DFT results

[optB88-vdW] cubic BaMoO3, Ge(Mo), 25% Ge doping: near-Fermi-level density of states (DOS, window half-width ≈ 0.4 eV) = 0.360 states/eV per atom
[WC] cubic GdAgCu4 (#216): near-Fermi-level density of states (DOS, window half-width ≈ 0.4 eV) = 0.503 states/eV per atom, DOS spin polarization near E_F = -11.43 %, highest spin moment of any atom = 6.969 μB
[r2SCAN+rVV10] trigonal SnPtSe4 (#164), W(Sn), site fraction 1/4: near-Fermi-level density of states (DOS, window half-width ≈ 0.4 eV) = 0.284 states/eV per atom
[DFT (PBEsol)] Co8Ge5Si3 (R3), Pd substituting for Co (site 4 of 4), 1 in 16: near-Fermi-level density of states (DOS, window half-width ≈ 0.4 eV) = 0.389 states/eV per atom
[HSE06+D3(BJ)] triclinic TiSn3S5Se3 (#1), V(S)⁰ (site 3 of 5), periodic cell with 24 atoms: near-Fermi-level density of states (DOS, window half-width ≈ 0.4 eV) = 0.105 states/eV per atom
[r2SCAN-L] monoclinic Y5CS5 (#12): near-Fermi-level density of states (DOS, window half-width ≈ 0.4 eV) = 0.211 states/eV per atom
[DFT (LDA)] trigonal Mo7RuN8 (#156), F(N) (site 4 of 4), site fraction 1/16: near-Fermi-level density of states (DOS, window half-width ≈ 0.4 eV) = 0.419 states/eV per atom
[DFT (r2SCAN)] tetragonal TiZn (#123): near-Fermi-level density of states (DOS, window half-width ≈ 0.4 eV) = 0.940 states/eV per atom
[hybrid DFT (HSE06)] tetragonal YRhPtSi2 (#119), Rh(i)⁰, periodic cell with 25 atoms: near-Fermi-level density of states (DOS, window half-width ≈ 0.4 eV) = 0.343 states/eV per atom
[DFT (r2SCAN)] tetragonal Ag5Se4 (#87), Cu(Ag) (6-fold site), site fraction 1/15: near-Fermi-level density of states (DOS, window half-width ≈ 0.4 eV) = 0.493 states/eV per atom
[DFT (LDA)] cubic NpAl2 (#227), V(Np)⁰, periodic cell with 24 atoms: near-Fermi-level density of states (DOS, window half-width ≈ 0.4 eV) = 1.798 states/eV per atom, DOS spin polarization near E_F = 63.66 %, net spin magnetisation per cell = 27.94 μB, highest spin moment of any atom = 3.553 μB
[BEEF-vdW] Rh2CuAl (P4/mmm), neutral Al-on-Rh antisite, 32-atom cell: near-Fermi-level density of states (DOS, window half-width ≈ 0.4 eV) = 0.692 states/eV per atom
[MS1] rhombohedral Co2NiAl (#160): near-Fermi-level density of states (DOS, window half-width ≈ 0.4 eV) = 0.693 states/eV per atom, DOS spin polarization near E_F = -33.10 %, highest spin moment of any atom = 1.837 μB
[DFT (PBEsol)] tetragonal K2AuBr4 (#123): near-Fermi-level density of states (DOS, window half-width ≈ 0.4 eV) = 0.285 states/eV per atom, Hill shear modulus = 6.71 GPa, Young's modulus (Voigt–Reuss–Hill average) = 17.13 GPa, stiffness matrix element C11 = 25.81 GPa, stiffness matrix element C12 = 10.21 GPa, stiffness matrix element C13 = 6.15 GPa
[DFT (r2SCAN)] cubic Sc4Si3 (#220), V(Si)⁰, periodic cell with 28 atoms: near-Fermi-level density of states (DOS, window half-width ≈ 0.4 eV) = 0.668 states/eV per atom
[optB86b-vdW] orthorhombic FeCo2PtNi4 (#47): near-Fermi-level density of states (DOS, window half-width ≈ 0.4 eV) = 1.155 states/eV per atom, DOS spin polarization near E_F = -56.06 %, highest spin moment of any atom = 2.701 μB
[hybrid DFT (HSE06)] Sc4PtAu3 (Pmmm), neutral Sc vacancy (next to 4 Au and 4 Pt), 32-atom cell: near-Fermi-level density of states (DOS, window half-width ≈ 0.4 eV) = 0.517 states/eV per atom
[r2SCAN+SOC] rhombohedral Ta3TiVC5 (#160), Vac(Ta)⁰ (site 2 of 3), periodic cell with 40 atoms (remark: doubtful: the cells may differ in a second way, such as a distortion that only some of them made, so their differences needn't come from the stated change): near-Fermi-level density of states (DOS, window half-width ≈ 0.4 eV) = 0.312 states/eV per atom
[r2SCAN+rVV10] triclinic TiAlV2C4 (#2), Vac(Al)⁰, periodic cell with 32 atoms: near-Fermi-level density of states (DOS, window half-width ≈ 0.4 eV) = 0.279 states/eV per atom
[DFT (r2SCAN)] cubic TiMn2Al (#225), Mn(Ti)⁰, periodic cell with 32 atoms (remark: doubtful: the run may have ended in a false, metastable or unconverged electronic or spin state): near-Fermi-level density of states (DOS, window half-width ≈ 0.4 eV) = 0.663 states/eV per atom, DOS spin polarization near E_F = -5.64 %, net spin magnetisation per cell = 31.27 μB, highest spin moment of any atom = 2.755 μB
[r2SCAN+rVV10] cubic MnNi2Zn (#225), Ni(Mn)⁰, periodic cell with 32 atoms: near-Fermi-level density of states (DOS, window half-width ≈ 0.4 eV) = 0.396 states/eV per atom, DOS spin polarization near E_F = -17.46 %, net spin magnetisation per cell = 36.37 μB, highest spin moment of any atom = 3.727 μB
[DFT (r2SCAN)] MoRu4Al3 (P4/mmm), neutral Al vacancy (site 1 of 3), 32-atom cell: near-Fermi-level density of states (DOS, window half-width ≈ 0.4 eV) = 0.530 states/eV per atom
[DFT (PBEsol)] trigonal Sr6IrPt (#163), V(Sr)⁰, periodic cell with 32 atoms: near-Fermi-level density of states (DOS, window half-width ≈ 0.4 eV) = 0.602 states/eV per atom
[DFT (PBEsol)] orthorhombic FeCu2Pt2Pd4 (#44): near-Fermi-level density of states (DOS, window half-width ≈ 0.4 eV) = 0.780 states/eV per atom, DOS spin polarization near E_F = -18.62 %, highest spin moment of any atom = 3.167 μB, ΔE_mix vs. I4/mmm FePt4Pd4 and I4/mmm FeCu4Pd4 = -21.76 meV/atom
[DFT (r2SCAN)] tetragonal ordered LaIn0.5Ga2Al1.5 (#115): near-Fermi-level density of states (DOS, window half-width ≈ 0.4 eV) = 0.405 states/eV per atom
[DFT (PBEsol)] Zr2AgAl2 (P4/mbm), neutral Zr vacancy, 40-atom cell: near-Fermi-level density of states (DOS, window half-width ≈ 0.4 eV) = 0.562 states/eV per atom
[DFT (r2SCAN)] Y2TiPt3Al4 (P-4m2), neutral Ti-on-Al antisite (site 1 of 3), 30-atom cell: near-Fermi-level density of states (DOS, window half-width ≈ 0.4 eV) = 0.670 states/eV per atom
[DFT (PBEsol)] tetragonal Nb2MoCu (#123), Hf(Mo), site fraction 1/8: near-Fermi-level density of states (DOS, window half-width ≈ 0.4 eV) = 0.798 states/eV per atom
[DFT (PBEsol)] RuB (P-6m2), Pt substituting for Ru, 1 in 18: near-Fermi-level density of states (DOS, window half-width ≈ 0.4 eV) = 0.304 states/eV per atom
[vdW-DF-cx] trigonal Pd25Ge9 (#147): near-Fermi-level density of states (DOS, window half-width ≈ 0.4 eV) = 0.436 states/eV per atom
[DFT (PBEsol)] Ni2AuInSb (P3m1): near-Fermi-level density of states (DOS, window half-width ≈ 0.4 eV) = 0.445 states/eV per atom
[rVV10] trigonal NbW3Se7Te (#156), Ta(W) (site 1 of 3), site fraction 1/9: near-Fermi-level density of states (DOS, window half-width ≈ 0.4 eV) = 0.392 states/eV per atom